Cu3Au-type Ni₃Pt, under 2 GPa by GGA-PBE -> theoretical band gap E_g 0.0 eV
HgCd₃Se₂Te₂ (Pmm2), (001) plane strained biaxially by -2% by LDA -> theoretical band gap E_g 0.0 eV